Simulation summary

DFT-r2SCAN predicts that a (010) film of TiSiO4 (about 9 Å thick (on the ordered crystal's own axes)) has an electron affinity χ of 5.43 eV. PBEsol+D3(BJ) predicts that a (001)-oriented monoclinic Al3LaO6 surface (space group C2/c) (film thickness 10.9 Å) has an electron affinity χ of 2.17 eV. r²SCAN+D3(BJ)-ATM predicts that a nanosheet of MgSb2F8 has an electron affinity χ of 1.17 eV. vdW-DF3-opt2 predicts that a (010)-oriented monoclinic CaP4 surface (space group P21/c) (film thickness 7.7 Å) has an electron affinity χ of 3.74 eV. DFT-HSE06 gives a (010)-oriented orthorhombic Cu2SiTe3 surface (space group Fdd2) (film thickness 12.5 Å) an electron affinity χ of 4.96 eV. HISS gives a nanosheet of monoclinic CdClI (space group P21/m) (1 ML) an electron affinity χ of 3.08 eV. TM gives a (101)-oriented tetragonal AlGaSrS4 surface (space group P4/nbm) (film thickness 9.2 Å) an electron affinity χ of 3.33 eV. HSE12 gives the (001) surface of K2UO4 (space group I4/mmm) (6.6 Å film) an electron affinity χ of 0.49 eV. DFT-PBEsol predicts that the (010) surface of RbSnCl3 (space group Amm2) (11.4 Å film) (remark: doubtful: the cells may differ in a second way, such as a distortion that only some of them made, so their differences needn't come from the stated change) has an electron affinity χ of 3.14 eV. AM05 predicts that a (110)-oriented cesium silver iron chloride double perovskite surface (film thickness 14.3 Å) (remark: not the ground state) has an electron affinity χ of 5.43 eV. DFT (LDA) gives a (11-20)-oriented rhombohedral PbHgO3 surface (space group R-3) (film thickness 5.8 Å) an electron affinity χ of 6.41 eV. EV93 predicts that a (11-20)-oriented rhombohedral LuCsTe2 surface (space group R-3m) (film thickness 4.4 Å) has an electron affinity χ of 2.00 eV.